FePdTeO6 (C2) | r2SCAN+U | net magnetic moment: 0.0 μB per atom
Pd<sub>3</sub>VTe<sub>8</sub> (C2/m) | r2SCAN+rVV10 | net magnetic moment: 0.0 μB per atom
Sc<sub>12</sub>Ni<sub>6</sub>Cu (Im-3) | DFT-r2SCAN | net magnetic moment: 0.2 μB per atom
Fe<sub>3</sub>IrPt<sub>6</sub> (P2<sub>1</sub>/m) | DFT-r2SCAN | net magnetic moment: 1.3 μB per atom
cubic Laves phase PuNi2 (Fd-3m) | DFT-r2SCAN | net magnetic moment: 0.0 μB per atom
CuMgZnF<sub>6</sub> (P4<sub>2</sub>nm) | DFT-r2SCAN | net magnetic moment: 0.0 μB per atom
CuHgPuO<sub>5</sub> (C2/c) | DFT-r2SCAN | net magnetic moment: 0.1 μB per atom
Cr<sub>2</sub>BeB<sub>2</sub> (P4/mbm) | DFT-r2SCAN | net magnetic moment: 0.4 μB per atom
Ba<sub>2</sub>Cr<sub>4</sub>GeSe<sub>10</sub> (P-1) | r2SCAN+rVV10 | net magnetic moment: 0.0 μB per atom
VSe<sub>4</sub>I (C2/c) | r2SCAN+rVV10 | net magnetic moment: 0.0 μB per atom
SrLa<sub>4</sub>Zn<sub>5</sub> (P4/mmm) | DFT-r2SCAN | net magnetic moment: 0.0 μB per atom
Mn<sub>2</sub>IrGa (P4/mmm) | DFT-r2SCAN | net magnetic moment: 0.0 μB per atom